Calculated properties

At the DD-r2SCAN level, a fluorine dopant on a carbon site (FC) in 4H-silicon carbide in P63mc, no. 186 (most stable geometry for each charge state) (remark: not checked against measurements) shows a relaxation volume (charge state +1, electron reservoir at the VBM) of 4.4 Å^3, a relaxation volume ΔV_rel of the +1 charge state, Fermi energy at the conduction band edge of 4.9 Å^3, a dΔE_f/dε for (001) in-plane biaxial strain (positive in tension), q = +1, ε_F = 0 at the VBM of -101 meV/%, a strain derivative of the defect formation energy for uniaxial stress along [100] (tensile strain positive), charge state +1, E_F at the VBM, minimum over defect orientations of -103 meV/% and a formation energy change per unit tensile strain under [100] uniaxial stress, highest value over orientations, q = +1, E_F at the valence band maximum of 84 meV/%.
According to DD-r2SCAN, the manganese-gallium pair (Mn_i–Ga_Si) in diamond cubic silicon in Fd-3m, no. 227 (most stable geometry for each charge state) has a relaxation volume (charge state +1, electron reservoir at the VBM) of 11.7 Å^3, a relaxation volume ΔV_rel of the +1 charge state, Fermi energy at the conduction band edge of 9.0 Å^3, a dΔE_f/dε for (001) in-plane biaxial strain (positive in tension), q = +1, ε_F = 0 at the VBM of -91 meV/%, a strain derivative of the defect formation energy for uniaxial stress along [110] (tensile strain positive), charge state +1, E_F at the VBM, minimum over defect orientations of -48 meV/% and a formation energy change per unit tensile strain under [110] uniaxial stress, highest value over orientations, q = +1, E_F at the valence band maximum of -38 meV/%.
At the r2SCAN meta-GGA level, a molybdenum interstitial (Mo_i) in ferroelectric orthorhombic hafnia (in the lowest-energy configuration along its migration path) (remark: a rival form or path lies close; not checked against measurements) shows a relaxation volume (charge state +2, electron reservoir at the VBM) of 15.6 Å^3 and a relaxation volume ΔV_rel of the +2 charge state, Fermi energy at the conduction band edge of 19.1 Å^3.